## elementary step CHCHCHCHC(CH)O* + O* → CHCHCHCHC(C)O* + OH* on Ir(211)
optB88-vdW//rev-vdW-DF2 results
remark: the same calculation in rev-vdW-DF2 missed its lab check
E_TS − E_IS, with the reactants adsorbed separately as the initial state: 1.63 eV

## reaction TiCl4* + H* → TiCl3* + HCl* on Si/Ti-terminated C54-TiSi2(131) (axes a < b < c)
RPBE//rev-vdW-DF2 results
remark: only an estimate, as no saddle converged; a reactant or product has no intact minimum
E_TS − E_IS, with the reactants adsorbed separately as the initial state: 0.75 eV